Computed values

Task: estimate the PET-OMAD-S (machine-learned potential) result for lithium beryllium silicide (Li₂BeSi) in F4̄3m.
Answer: E_f -0.17 eV atom⁻¹

Task: estimate the r2SCAN result for In5N3As2 in C2 (remark: without LO-TO splitting).
Answer: highest-frequency Γ mode without LO–TO splitting 514 cm-1

Q: What does WC give for intermetallic ZrNb₄ in C2/m?
A: The average DOS within approximately ±0.2 eV of the Fermi level is 1.611 states/eV per atom.

Task: estimate the PBEsol result for scandium aluminum nitride (ScAl₃N₄) in Amm2.
Answer: calculated electronic band gap 2.82 eV

Task: estimate the r2SCAN+D3(BJ)-ATM result for rubidium lithium palladium fluoride (RbLiPdF₆) in P312 (remark: doubtful).
Answer: conduction-band effective mass 6.61 m_e

Q: What does HSE06 give for Ti2Mo in Fmmm (remark: doubtful: it includes the strain energy of another functional's geometry)?
A: The E_f is 0.03 eV atom⁻¹.

Q: What does OFR2 give for NbV2C2 in R-3m?
A: The mean atomic volume is 11.0 Å³/atom.

Q: What does HSE12 give for BaSrCrTaO₆ in F4̄3m (pressurized to 4 GPa) (remark: not the ground state)?
A: The net magnetization is 0.30 μB per atom.

Task: estimate the HSE06 result for V₂CSi in Pmn2₁.
Answer: calculated electronic band gap 0.00 eV

Q: What does rMS-RPBEl give for intermetallic Pd₂Au in Immm?
A: The average DOS within approximately ±0.2 eV of the Fermi level is 1.424 states/eV per atom and the ⟨vF⟩ is 2.850 10⁵ m/s.

Task: estimate the PBEsol result for molybdenum cobalt phosphide (Mo₂CoP) in Amm2.
Answer: bulk modulus K 272 GPa

Q: What does LDA give for BSe in R-3m (-2% biaxial strain in the (0001) plane)?
A: The mean atomic volume is 15.3 Å³/atom.

Task: estimate the vdW-DF-cx result for lithium yttrium telluride (LiYTe₂) in P3m1.
Answer: calculated electronic band gap 1.22 eV

Q: What does r2SCAN give for Zr3Sc3Ru2Rh4 in I4/mmm?
A: The bulk modulus K is 167 GPa.

Q: What does r2SCAN+rVV10+SOC give for intermetallic AgCu₂Al₂ in Cm?
A: The average DOS within approximately ±0.2 eV of the Fermi level is 0.166 states/eV per atom.

Task: estimate the PBEsol result for intermetallic HfRe in Pm3̄m (fixed TiRe cell).
Answer: electron-phonon resistivity at 300 K 3.0 micro-ohm cm

Task: estimate the HISS result for In5GaAs2P2Sb2 in C2.
Answer: conduction-band effective mass 0.06 m_e

Q: What does r2SCAN give for intermetallic Sr₂AuAl in R3m (fixed Sr₂PdAl cell)?
A: The ρab (phonon-limited, 300 K) is 31.95 micro-ohm cm, the phonon-limited resistivity along the c axis at 300 K is 101.5 micro-ohm cm, the λ is 0.503 and the mean free path of electrons at 300 K is 4.756 nm.

Q: What does PBEsol give for magnesium zinc oxide (Mg₆ZnO₇) in I4/mmm (remark: without LO-TO splitting)?
A: The highest-frequency Γ mode without LO–TO splitting is 661 cm-1.

Q: What does PBEsol give for intermetallic LiVCoAl in F4̄3m (-1.2% biaxial strain parallel to (001)) (remark: without LO-TO splitting)?
A: The highest-frequency Γ mode without LO–TO splitting is 540 cm-1.

Task: estimate the r2SCAN result for SrPbCdO₂Cl₂ in Cm.
Answer: total (electronic + ionic) dielectric constant 13.5

Q: What does r2SCAN give for lanthanum aluminum silicide (LaAl₂Si₂) in P3̄m1?
A: The bulk modulus K is 78 GPa.

Q: What does PBEsol give for tin germanide (SnGe) in P3̄m1?
A: The resistivity–mean free path product in the basal plane is 32.85 10⁻¹⁶ Ω m² and the ρλ figure of merit for c-axis transport is 58.15 10⁻¹⁶ Ω m².

Task: estimate the PBEsol result for Lu5YO9 in P31m.
Answer: total (electronic + ionic) dielectric constant 20.5